TlInSiF$_{6}$ in P3m1; r2SCAN shifted to the HSE06 gap with spin–orbit coupling; ordinary refractive index at 589 nm 1.79; real part of the refractive index for E ∥ c at 589 nm 1.77
MnTaS$_{4}$ in C2/m; r2SCAN+rVV10; V$_{zz}$ at the Mn nucleus 2.58 ×10²¹ V/m²; asymmetry parameter of the electric field gradient at Mn 0.10; size of the Mn NMR quadrupolar coupling C$_{Q}$ 20.6 MHz; highest ν$_{NQR}$(Mn) 6.17 MHz; V$_{zz}$ at the Ta nucleus 14.6 ×10²¹ V/m²; asymmetry parameter of the electric field gradient at Ta 0.82
BiCdSe$_{2}$I in C2/m; r2SCAN shifted to the HSE06 gap with spin–orbit coupling; theoretical energy difference ΔE (absorption onset minus band gap) 0.11 eV; photon energy at which the direct absorption coefficient reaches 10 μm⁻¹ 2.06 eV; α at 589 nm (direct transitions only) 12 per μm; ideal solar conversion efficiency of a 0.5 micron thick PV cell without phonon-assisted absorption 26.9 %
C10H15NO2S in P21; r2SCAN+rVV10; electron effective mass 27.00 m_0
Ba$_{2}$Sr$_{3}$Si$_{4}$ in P2$_{1}$/c; r²SCAN; number of electrons in occupied 5p states per Ba atom 6.0; barycentre of the filled part of the Ba 5p band referenced to the Fermi energy -13.71 eV; number of electrons in occupied 3p states per Si atom 3.8; barycentre of the filled part of the Si 3p band referenced to the Fermi energy -1.50 eV
LaFe2Si2 in I4/mmm; r²SCAN; ρ × λ (worst axis) 23.4 ×10⁻¹⁶ Ω m²
Ba3Ca in Immm; r²SCAN; barium 5d density of states at the Fermi energy per eV per barium atom 0.54; calcium 3d density of states at the Fermi energy per eV per calcium atom 0.21
Rb2ZnGe2O6 in C2221; r²SCAN; mean Bader basin volume V$_{Bader}$ of Rb 25.6 Å3; mean Bader basin volume V$_{Bader}$ of Zn 11.2 Å3; mean Bader basin volume V$_{Bader}$ of Ge 8.0 Å3; mean Bader basin volume V$_{Bader}$ of O 16.7 Å3